With r2SCAN meta-GGA, we obtain for Cs2MgSiO4 (space group I-4, tetragonal) a crystal density of 4.58 g cm⁻³, an E_compound − E_competing phases of -25 meV per atom and an energy of cohesion of 5.01 eV atom⁻¹.
Calculations on K2SnGeF6 (space group Pm, monoclinic) with rev-vdW-DF2 yield a calculated energy band gap of 3.9 eV.
Calculations on Ce2O3 (space group P-3m1, trigonal) with r2SCAN meta-GGA yield a crystal density of 6.93 g cm⁻³, an E_compound − E_competing phases of 25 meV per atom and an energy of cohesion of 6.92 eV atom⁻¹. Experimentally, Ce2O3 (P-3m1) has a density of 6.86 g/cm³ (trigonal).
Calculations on CaNi3 (space group R-3m, rhombohedral) with r2SCAN meta-GGA yield a magnetic moment of 0.3 μB per atom.
Calculations on NaBH4 (space group P42/nmc, tetragonal) with r2SCAN meta-GGA yield a crystal density of 1.17 g cm⁻³, an E_compound − E_competing phases of -84 meV per atom and an energy of cohesion of 3.15 eV atom⁻¹. Experimentally, NaBH4 (phase not stated) has a density of 1.07 g/cm³ (298 K, cubic crystals).
With r2SCAN meta-GGA, we obtain for ZrRhSi (space group Pnma, orthorhombic) (element: H) a mean binding energy of hydrogen atoms occupying interstitial voids of 0.10 eV atom⁻¹, a ΔV/V0 on H insertion of 2.6 %, an energy above competing phases after full H insertion of 1 meV per atom, an abs(ΔV) per H atom added of 1.2 Å^3 and a mean hydrogen binding energy in the H-filled host of 0.10 eV.
With r2SCAN meta-GGA, we obtain for Co2NiCu2 (space group R-3m) a magnetic moment of 0.0 μB per atom.
With DFT (PBE), we obtain for β-FeP4 an E_f of -0.4 eV atom⁻¹.
Calculations on Nb2CrB6 (space group P6/mmm, hexagonal) with r2SCAN meta-GGA yield a volume per atom of 9 Å^3/atom.
With r2SCAN+U, we obtain for Sr2GaO2(BO3) (space group C2, monoclinic) a volume per atom of 12 Å^3/atom.
With r2SCAN+rVV10, we obtain for CoZrSe2I2 (space group P-3m1, trigonal) a crystal density of 5.60 g cm⁻³ and an energy of cohesion of 4.11 eV atom⁻¹.
Calculations on LiCoGa2 (space group Fm-3m, cubic) with DFT (PBE) yield a calculated energy band gap of 0.0 eV.
Calculations on K2PuCl6 (space group C2/m, monoclinic) with r2SCAN+rVV10 (remark: the magnetic order is undecided) yield a maximum atomic magnetic moment μ_max of 3.85 μB, a μ0M of 0.18 T and an energy of the lowest non-ferromagnetic order relative to the ferromagnetic state of 0.0 meV per magnetic atom.
With r2SCAN+rVV10, we obtain for K2Zn3As3 (space group P-62m, hexagonal) a magnetic moment of 0.0 μB per atom.
With G₀W₀@r2SCAN, we obtain for MgF2·4H2O (space group P21/c, monoclinic) a minimum direct band gap Eg (G0W0 on r2SCAN) of 10.35 eV and a ΔEg (direct minus fundamental, G0W0 from r²SCAN) of 0.17 eV.
Calculations on KNiCl3 (space group Pm-3m, cubic) with HSE06 hybrid DFT yield a calculated energy band gap of 3.5 eV.
With r2SCAN meta-GGA, we obtain for PtAu2Zn2 (space group I4/mmm, tetragonal) (no spin) a crystal density of 15.50 g cm⁻³, an energy of cohesion of 3.45 eV atom⁻¹ and a density of states at the Fermi level of 0.21 per eV per atom.
With HSE06 hybrid DFT, we obtain for RbNa2Bi (space group Fm-3m) a calculated minimum direct band gap of 0.43 eV.
With HSE06 hybrid DFT, we obtain for CsPbCl3 (space group Imma, orthorhombic) a calculated minimum direct band gap of 3.00 eV.
Calculations on Cs3Cd2F7 (space group P4/mmm, tetragonal) with r2SCAN+rVV10 yield an E_f of -2.8 eV atom⁻¹.
Calculations on Cs2Cd3Te4 (space group Ibam, orthorhombic) with r2SCAN+rVV10 yield a crystal density of 5.42 g cm⁻³, an E_compound − E_competing phases of -35 meV per atom and an energy of cohesion of 2.60 eV atom⁻¹. When Cs2Cd3Te4 (phase not stated) is measured, the density is 5.54 g/cm³.
Calculations on Tm8Rh3Ir5 (space group Pm-3m, cubic) with r2SCAN meta-GGA yield an E_f of -1.0 eV atom⁻¹.
Calculations on ordered UAs0.5P0.5 (space group P63/mmc, hexagonal) with r2SCAN meta-GGA yield an E_f of -1.1 eV atom⁻¹.
With r2SCAN meta-GGA, we obtain for TlFe2S2 (space group I4/mmm) a maximum atomic magnetic moment μ_max of 3.19 μB, a μ0M of 0.83 T, a magnitude of the spin polarisation P at the Fermi energy of 100 % and an energy of the lowest non-ferromagnetic order relative to the ferromagnetic state of 10 meV per magnetic atom.
With HSEsol, we obtain for LiNbSe2 (space group P63/mmc, hexagonal) an E_f of -1.3 eV atom⁻¹.
Calculations on LiHC2O4·H2O (space group P1, triclinic) with r2SCAN+rVV10 yield a magnetic moment of 0.0 μB per atom.
With HSE06 hybrid DFT, we obtain for K3Pd4F13 (space group I4/mmm) a calculated minimum direct band gap of 2.48 eV.
Calculations on BaAg2SiTe4 (space group I222, orthorhombic) with r2SCAN+rVV10 yield a volume per atom of 31 Å^3/atom.
With DFT (PBE), we obtain for Th2Pa2U (space group C2/m, monoclinic) a maximum atomic magnetic moment μ_max of 1.69 μB, a μ0M of 0.00 T, a magnitude of the spin polarisation P at the Fermi energy of 0.0 % and an energy of the lowest non-ferromagnetic order relative to the ferromagnetic state of -15 meV per magnetic atom.
Calculations on Rb3TaS4 (space group I-43m) with r2SCAN+rVV10 yield a crystal density of 3.71 g cm⁻³, an E_compound − E_competing phases of 54 meV per atom and an energy of cohesion of 4.34 eV atom⁻¹.
With DFT (PBE), we obtain for LaPt2Si (space group Cmcm) a magnetic moment of 0.0 μB per atom.
Calculations on CrVF5 (space group C2/c, monoclinic) with r2SCAN+U+rVV10 yield a maximum atomic magnetic moment μ_max of 2.37 μB, a μ0M of 0.00 T and an energy of the lowest non-ferromagnetic order relative to the ferromagnetic state of -11 meV per magnetic atom. As measured, CrVF5 (C2/c) has a saturation moment per atom of 0.123 μB.